DFT results

| Crystal | Symmetry | System | Theory | Result |
|---|---|---|---|---|
| Ti8C5 | #166 | - | anisotropic Eliashberg theory in r²SCAN | anisotropic Migdal–Eliashberg critical temperature T_c (r²SCAN, SOC-corrected where applicable) 0.0 K |
| La2ReO5 | #87 | (321)-oriented surface | DFT-r2SCAN | surface energy per unit area 1.03 J/m² |
| Fe3Si2O8 | P21/c | - | r²SCAN+U with the gap of HSE06, with independent particles | k_film(365 nm) 0.25; film refractive index at 365 nm 2.09 |
| CdAs2O6 (cadmium metaarsenate) | #162 | - | DFT-r2SCAN | DOS effective mass of electrons m_de 0.29 m₀; valence-band DOS effective mass 8.54 m₀; minimum interband spacing to the next-higher band over near-edge electron states 2.92 eV; electron effective mass in the lightest direction 0.28 m₀; m*_e along the heaviest axis 0.33 m₀; magnitude of the exchange splitting of the conduction band edge 0.00 eV |